## TiMnO<sub>3</sub>-II, 10 GPa
rSCAN results
calculated minimum direct band gap: 1.801 eV

## Ti<sub>5</sub>Mg<sub>3</sub> (space group No. 65)
PBEsol results
bulk modulus K: 82 GPa

## SnGe<sub>4</sub>Se<sub>3</sub>Te<sub>2</sub> (space group No. 107), (110)-plane biaxial strain: -1%
r2SCAN results
lattice parameter along the a axis: 4.129 Å
c: 29.80 Å
volumetric mass density: 5.893 g cm⁻³
average nearest-neighbor distance: 2.674 Å
shortest center-to-vertex distance in the Ge coordination polyhedron: 2.536 Å
longest Ge bond length in the first coordination shell: 3.316 Å

## ordered GaTe<sub>0.25</sub>Se<sub>0.75</sub> (space group No. 186), +0.5% strain applied along the [1-100] axis
rev-vdW-DF2 results
effective mass of electrons: 0.07 m0

## Al<sub>4</sub>N<sub>2</sub>AsSb (space group No. 115), lattice parameters set to Ga<sub>4</sub>N<sub>2</sub>AsSb values
r2SCAN results
electronic DOS in a window of about ±0.2 eV centered on the Fermi energy: 0.202 states/eV per atom

## Rh<sub>3</sub>CuAl<sub>2</sub> (space group No. 156)
MACE-MPA-0 (machine-learned potential) results
volume: 13.9 Å³/atom

## HfZrS<sub>2</sub>Te<sub>2</sub>, sheet, in-plane uniaxial ε = +1%, ⊥ shortest lattice translation
r2SCAN results
remark: doubtful: the k-mesh, or the interpolation on it, may be too coarse
lowest zone-centre optic mode frequency (negative when imaginary): -108.1 1/cm

## Sr3Pd3Ga2Sn (space group Amm2)
SevenNet-l3i5 (machine-learned potential) results
volume: 23.6 Å³/atom

## Mg<sub>2</sub>AlVO<sub>6</sub> (space group No. 146)
PBEsol results
volumetric mass density: 3.844 g cm⁻³
average nearest-neighbor distance: 1.856 Å
lattice parameter along the a axis: 4.936 Å
c: 13.66 Å
avg. NN distance at the Al site (3 neighbors): 1.834 Å

## VPt<sub>2</sub>S<sub>6</sub> (space group No. 164), 4 GPa
rev-vdW-DF2 results
relative volume variation: -7.300 %

## SnSi<sub>2</sub>O<sub>6</sub> (space group No. 5), lattice parameters set to Si<sub>2</sub>GeO<sub>6</sub> values
PBEsol results
static k value: 6.2

## NpNi<sub>2</sub> (space group No. 166)
r2SCAN results
electronic DOS in a window of about ±0.4 eV centered on the Fermi energy: 1.112 states/eV per atom
largest atomic spin magnetic moment: 3.612 Bohr magnetons

## C<sub>7</sub>H<sub>8</sub>N<sub>4</sub>Te (space group No. 4), -3% biaxial strain parallel to (010), zero out-of-plane strain
HSE06+D3 results
calculated minimum direct band gap: 2.397 eV

## Ag3BiSe4 (space group I-42m), +1.2% biaxial strain in the (001) plane
r2SCAN results
lattice parameter along the a axis: 6.177 Å
c: 11.90 Å
volumetric mass density: 6.205 g cm⁻³
average nearest-neighbor distance: 2.628 Å
shortest center-to-vertex distance in the Se coordination polyhedron: 2.613 Å
longest Se bond length in the first coordination shell: 2.716 Å

## In<sub>4</sub>SnS<sub>4</sub> (space group No. 205), lattice parameters set to In<sub>4</sub>SnSe<sub>4</sub> values
HSEsol results
effective mass of electrons: 0.16 m0

## RbKNaAuF<sub>6</sub> (space group No. 216)
r2SCAN results
remark: doubtful
avg. NN distance at the Au site (6 neighbors): 2.115 Å

## montroydite (HgO) (space group No. 62), -0.8% strain applied along the [010] axis
DD-r2SCANH results
absorption edge at α = 10 μm⁻¹: 3.656 eV
reflectance at 589 nm: 17.15 %
real part of the complex refractive index at 589 nm: 2.414
optical constant k at λ = 589 nm: 0.000
real part of the complex refractive index at 193 nm: 2.246
optical constant k at λ = 193 nm: 1.320
observed: unstrained HgO (yellow, Pnma): refractive index = 2.37

## C<sub>6</sub>H<sub>8</sub>B<sub>2</sub>O<sub>4</sub> (space group No. 2), (010)-plane biaxial strain: +1.2%
r2SCAN+D3(BJ) results
remark: doubtful
hole effective mass (harmonic mean over directions): 1.529 m0

## ZrPd2Ga (space group Fm-3m)
PBEsol+SOC results
electronic DOS in a window of about ±0.2 eV centered on the Fermi energy: 0.653 states/eV per atom

## MgLi<sub>2</sub>TiS<sub>4</sub> (space group No. 121)
HSE06 results
volume: 21.2 Å³/atom

## Bi<sub>6</sub>O<sub>8</sub>S (space group No. 148)
HSE06 results
calculated electronic band gap: 2.77 eV

## rutile TiO<sub>2</sub> (space group No. 136)
HSEsol results
calculated minimum direct band gap: 3.253 eV
observed: smallest direct gap = 3.2 eV (rutile)

## Ni2CuGa (space group P4/mmm)
LDA results
electronic DOS in a window of about ±0.2 eV centered on the Fermi energy: 0.280 states/eV per atom

## CsInBiH (space group P3m1)
HSE06 results
median energy of optical transitions: 3.385 eV

## Pb4H6Cl10Si4 (space group P-1)
rVV10 results
effective mass of electrons: 0.71 m0

## ordered Hf<sub>0.5</sub>Ti<sub>1.5</sub>N (space group No. 99)
r2SCAN results
bulk modulus K: 196 GPa

## BaIrAlO<sub>6</sub> (space group No. 149)
N12 results
calculated electronic band gap: 0.00 eV

## Li<sub>2</sub>ScMnSe<sub>4</sub> (space group No. 10)
r2SCAN results
E<sub>f</sub>: -1.42 eV/atom

## Fe3MnSi4 (space group R3)
r2SCAN results
volumetric mass density: 6.251 g cm⁻³
average nearest-neighbor distance: 2.272 Å
lattice parameter along the a axis: 6.284 Å
c: 7.804 Å
avg. NN distance at the Mn site (13 neighbors): 2.557 Å

## ZnGa<sub>3</sub> (space group No. 123), +1.5% strain applied along the [110] axis
r2SCAN results
electronic DOS in a window of about ±0.2 eV centered on the Fermi energy: 0.371 states/eV per atom
⟨v<sub>F</sub>⟩: 12.64 10⁵ m/s
stress along the uniaxial loading direction (positive for tension): 1.131 GPa

## La<sub>2</sub>Fe<sub>2</sub>O<sub>3</sub>S<sub>2</sub> (space group No. 139), +2.4% strain applied along the [110] axis
PBEsol results
remark: doubtful: two programs disagree under PBEsol
electronic DOS in a window of about ±0.2 eV centered on the Fermi energy: 0.477 states/eV per atom
spin polarization P close to the Fermi level: -46.37 %
stress along the uniaxial loading direction (positive for tension): 3.769 GPa

## TaNi<sub>2</sub>P<sub>2</sub> (space group No. 164)
HSE06 results
electronic DOS in a window of about ±0.2 eV centered on the Fermi energy: 0.341 states/eV per atom